| formula | space group | theory | atomic volume [Å^3/atom] |
|---|---|---|---|
| ordered Ta₀.₅Nb₀.₅GeSi | Amm2 | LDA | 15.1 |
| As₂SSe₂ | R3̄m | SevenNet-l3i5+D3(BJ) (machine-learned potential) | 20.6 |
| HgBeS₂ | I4̄2d | LDA | 18.3 |
| W₂Si | I4/mcm | SevenNet-l3i5 (machine-learned potential) | 14.7 |